DFT results

trigonal Ge₂As₂O₅ (P3̄m1) (at the lattice parameters of Ge₂V₂O₅) was studied in rev-vdW-DF2, where its D(E) averaged from about 0.2 eV below to about 0.2 eV above EF equals 0.752 states/eV per atom.

Within DFT-LDA, wurtzite SiGe (P63mc) is found to have a GH of 61.90 GPa, a polycrystalline Young's modulus (Hill) of 149.8 GPa, a relative energy vs. the Pmma polymorph of 21.87 meV atom⁻¹, an isotropic Poisson ratio (VRH) of 0.210 and an empirically estimated Vickers hardness of 9.347 GPa.

Within PBE+D3(BJ), trigonal V₃S₄Se₂ (P3̄m1) (uniaxial [112̄0] strain of +1.5%, laterally clamped) (remark: doubtful) is found to have a D(E) averaged from about 0.2 eV below to about 0.2 eV above EF of 0.633 states/eV per atom.

β-P₄S₅ (sheared by +5.4% between the [100] and [010] axes) was studied in PBE0@PBE, where its theoretical Eg^dir equals 3.815 eV.